DFT results

Within r2SCAN+rVV10 with HSE06 band edges, Ta(110) on an YF3(001) substrate is found to have an electron barrier height of 3.47 eV. P-3m1 Ta2C(0001) on 4H SiC(0001)A was studied in r2SCAN+rVV10 with HSE06 band edges (remark: this method failed a lab check: a barrier's change between two metals on one substrate), where its electron barrier height equals 1.76 eV and its hole barrier height equals 1.39 eV. the ZnTe(001)–TiAl interface was studied in r2SCAN with HSE06 band edges (remark: this method failed a lab check: a barrier's change between two contacts on one III–V crystal; this method failed a lab check: a barrier's change between two nitrides or other such compounds on Si or Ge), where its electron barrier height equals 1.30 eV and its hole barrier height equals 0.657 eV. Cr(110) on an YF3(010) substrate was studied in r2SCAN+rVV10 with HSE06 band edges, where its electron barrier height equals 3.16 eV.